Q: What does r2SCAN ΔSCF on r2SCAN+rVV10 geometries give for a surface Ru atom (bonded to 9 Ru, and to N of the adsorbate; 1.2 Å below the adsorbate-free surface's top heavy atom) beside reacted N2O (split into N2 (on Ru) and O (on Ru)) on Ru(0001), with a quarter layer of O in hcp hollows (2×2) (coverage 0.99 per nm²) (remark: other products may be lower)?
A: The Ru 3d5/2 binding energy (referenced to the Fermi level, calibrated to one measured line) is 279.81 eV, the ΔBE(Ru 3d5/2) vs. the substrate peak is -0.18 eV, the initial-state component of the Ru 3d5/2 binding energy shift with respect to the substrate line is -0.23 eV and the relaxation contribution to the Ru 3d5/2 chemical shift with respect to the substrate peak is 0.05 eV.